{"compound": "amorphous HfO2 surface bearing 6.7 OH groups per nm²", "system": "methoxo(methyl)bis(methylcyclopentadienyl)hafnium adsorbed on a full inhibitor layer of trimethoxy(propyl)silane (bound by Si(nPr)(OMe)3 + H* → SiC5H13O2* + CH4O; 2.5 per nm²), 1.19 nm² cell", "method": "transition-state theory on rev-vdW-DF2//r2SCAN+rVV10", "remark": "not checked against measurements; one patch of a glass that a learned potential made; with estimated vibrations", "Arrhenius E_des for intact molecular desorption at 250 °C [eV]": 0.61, "log10 of the molecular desorption rate constant in s⁻¹ at 150 °C": 11.5, "log10 of the molecular desorption rate constant in s⁻¹ at 250 °C": 12.9}
{"compound": "hydroxylated m-ZrO2(-111) with 4.5 × 10¹⁴ bridging OH/cm²", "system": "RuO4 adsorbed, 1.33 nm² cell", "method": "transition-state theory on optB88-vdW//r2SCAN+rVV10", "remark": "not checked against measurements; includes a rearrangement of the surface", "Arrhenius E_des for intact molecular desorption at 250 °C [eV]": 1.13, "log10 of the molecular desorption rate constant in s⁻¹ at 150 °C": 3.9, "log10 of the molecular desorption rate constant in s⁻¹ at 250 °C": 6.5, "log10 of the molecular desorption rate constant in s⁻¹ at 350 °C": 8.2, "log10 of the molecular desorption rate constant in s⁻¹ at 450 °C": 9.4}
{"compound": "amorphous Al2O3 surface bearing 7.2 OH groups per nm²", "system": "1,2,4-triazole adsorbed, 1.11 nm² cell", "method": "transition-state theory on ωB97M-V//r2SCAN+rVV10", "remark": "not checked against measurements; includes a surface proton's move; one patch of a glass that a learned potential made; the slab has a lower form", "Arrhenius E_des for intact molecular desorption at 250 °C [eV]": 1.47, "log10 of the molecular desorption rate constant in s⁻¹ at 150 °C": 0.4, "log10 of the molecular desorption rate constant in s⁻¹ at 250 °C": 3.8, "log10 of the molecular desorption rate constant in s⁻¹ at 350 °C": 6.0, "log10 of the molecular desorption rate constant in s⁻¹ at 450 °C": 7.6}
{"compound": "amorphous SiO2 surface bearing 4.1 OH groups per nm²", "system": "MoCl5 adsorbed on a full inhibitor layer of benzotriazole (bound by benzotriazole + OH* → C6H4N3* + H2O; 2.1 per nm²), less one molecule per cell,, 1.45 nm² cell", "method": "transition-state theory on rev-vdW-DF2//r2SCAN+rVV10", "remark": "not checked against measurements; one patch of a glass that a learned potential made; the reference layer relaxed to a lower form; the slab has a lower form; with estimated vibrations", "Arrhenius E_des for intact molecular desorption at 400 °C [eV]": 0.84, "log10 of the molecular desorption rate constant in s⁻¹ at 250 °C": 9.8, "log10 of the molecular desorption rate constant in s⁻¹ at 400 °C": 11.7, "log10 of the molecular desorption rate constant in s⁻¹ at 550 °C": 12.8}
{"compound": "bare Cu(111) surface", "system": "RuO4 adsorbed on a full inhibitor layer of diethyl sulfide (bound by Et2S → C4H9S* + ½ H2; 2.7 per nm²), 1.48 nm² cell", "method": "transition-state theory on r2SCAN+rVV10", "remark": "not checked against measurements; the inhibitors move aside, over an unknown barrier; with estimated vibrations", "Arrhenius E_des for intact molecular desorption at 250 °C [eV]": 3.71, "log10 of the prefactor of molecular desorption in s⁻¹ at 250 °C": 17.0, "log10 of the molecular desorption rate constant in s⁻¹ at 150 °C": -27.2, "log10 of the molecular desorption rate constant in s⁻¹ at 250 °C": -18.7, "log10 of the molecular desorption rate constant in s⁻¹ at 350 °C": -13.0}
{"compound": "a-Si3N4 with 4.3 NH2/nm² and 4.3 NH/nm²", "system": "butanal adsorbed, 1.16 nm² cell", "method": "transition-state theory on rev-vdW-DF2//r2SCAN+rVV10", "remark": "not checked against measurements; one patch of a glass that a learned potential made; the slab has a lower form", "Arrhenius E_des for intact molecular desorption at 250 °C [eV]": 0.51, "log10 of the molecular desorption rate constant in s⁻¹ at 150 °C": 10.9, "log10 of the molecular desorption rate constant in s⁻¹ at 250 °C": 12.0, "log10 of the molecular desorption rate constant in s⁻¹ at 350 °C": 12.8}
{"compound": "TiN (100), bare", "system": "bis(cyclopentadienyl)ruthenium adsorbed on a full inhibitor layer of butanal (bound by butanal → C4H7O* + ½ H2; 5.6 per nm²), 1.78 nm² cell", "method": "transition-state theory on rev-vdW-DF2//r2SCAN+rVV10", "remark": "not checked against measurements; its electronic state is in doubt; with estimated vibrations", "Arrhenius E_des for intact molecular desorption at 250 °C [eV]": 0.38, "log10 of the molecular desorption rate constant in s⁻¹ at 150 °C": 11.7, "log10 of the molecular desorption rate constant in s⁻¹ at 250 °C": 12.6}
{"compound": "amorphous MoO3 with 4.1 OH per nm² (a model of molybdenum's native oxide)", "system": "HfCl4 adsorbed on a full inhibitor layer of butylphosphonic acid (bound by BuPO3H2 + OH* → PC4H10O3* + H2O; 3.4 per nm²), 1.46 nm² cell", "method": "transition-state theory on r2SCAN+rVV10", "remark": "not checked against measurements; a structure isn't fully relaxed; one patch of a glass that a learned potential made; with estimated vibrations", "Arrhenius E_des for intact molecular desorption at 250 °C [eV]": 1.32, "log10 of the prefactor of molecular desorption in s⁻¹ at 250 °C": 17.8, "log10 of the molecular desorption rate constant in s⁻¹ at 150 °C": 2.1, "log10 of the molecular desorption rate constant in s⁻¹ at 250 °C": 5.1, "log10 of the molecular desorption rate constant in s⁻¹ at 350 °C": 7.1}
{"compound": "non-crystalline RuO2 skin on Ru(0001) carrying 3.8 OH groups per nm² (native oxide of ruthenium, modelled)", "system": "bis(ethylcyclopentadienyl)ruthenium adsorbed on a full inhibitor layer of (dimethylamino)trimethylsilane (bound by SiMe3(NMe2) + H* → SiC3H9* + C2H7N; 2.5 per nm²), less one molecule per cell,, 1.57 nm² cell", "method": "transition-state theory on r2SCAN+rVV10", "remark": "not checked against measurements; one patch of a glass that a learned potential made; with estimated vibrations", "Arrhenius E_des for intact molecular desorption at 250 °C [eV]": 0.79, "log10 of the prefactor of molecular desorption in s⁻¹ at 250 °C": 18.2, "log10 of the molecular desorption rate constant in s⁻¹ at 150 °C": 8.8, "log10 of the molecular desorption rate constant in s⁻¹ at 250 °C": 10.6, "log10 of the molecular desorption rate constant in s⁻¹ at 350 °C": 11.8}
{"compound": "bare W(110) surface", "system": "MoCl5 adsorbed on a full inhibitor layer of acetic acid (bound by AcOH → C2H3O2* + ½ H2; 7.4 per nm²), less one molecule per cell,, 1.48 nm² cell", "method": "transition-state theory on r2SCAN+rVV10", "remark": "not checked against measurements; each molecule is taken to wait as the bound ion; the adsorbed precursor is ionized, so this holds only at about one per cell; with estimated vibrations", "Arrhenius E_des for intact molecular desorption at 400 °C [eV]": 1.92, "log10 of the prefactor of molecular desorption in s⁻¹ at 400 °C": 16.8, "log10 of the molecular desorption rate constant in s⁻¹ at 250 °C": -1.7, "log10 of the molecular desorption rate constant in s⁻¹ at 400 °C": 2.5, "log10 of the molecular desorption rate constant in s⁻¹ at 550 °C": 5.1}
{"compound": "bare Rh(111)", "system": "HfCl4 adsorbed, 0.99 nm² cell", "method": "transition-state theory on optB88-vdW//r2SCAN+rVV10", "remark": "not checked against measurements; its electronic state is in doubt; r2SCAN+rVV10's magnetism here may be an artefact", "Arrhenius E_des for intact molecular desorption at 250 °C [eV]": 2.03, "log10 of the molecular desorption rate constant in s⁻¹ at 150 °C": -7.1, "log10 of the molecular desorption rate constant in s⁻¹ at 250 °C": -2.4, "log10 of the molecular desorption rate constant in s⁻¹ at 350 °C": 0.7, "log10 of the molecular desorption rate constant in s⁻¹ at 450 °C": 2.9}
{"compound": "wurtzite CoO(0001) with 5.7 bridging OH per nm² (a model of cobalt's native oxide)", "system": "acetic acid adsorbed, 1.40 nm² cell", "method": "transition-state theory on rev-vdW-DF2//r2SCAN+rVV10", "remark": "not checked against measurements; this method nearly closes the oxide's gap", "Arrhenius E_des for intact molecular desorption at 250 °C [eV]": 0.60, "log10 of the molecular desorption rate constant in s⁻¹ at 150 °C": 10.1, "log10 of the molecular desorption rate constant in s⁻¹ at 250 °C": 11.5, "log10 of the molecular desorption rate constant in s⁻¹ at 350 °C": 12.5, "log10 of the molecular desorption rate constant in s⁻¹ at 450 °C": 13.1}